Computed values

Rb2LiScF6 (space group No. 225) / evGW0@PBEsol / calculated band gap: 11.51 eV
ordered ZnS0.4Se0.2Te0.4 (space group No. 160), +1.5% [1-100] uniaxial strain, lateral dimensions fixed / LDA (remark: doubtful: the gap is so narrow that the bands may be crossed or inverted) / calculated band gap: 0.09 eV